Computed values

Zr2GaC in P63/mmc; LDA; net magnetization: 0.00 μB per atom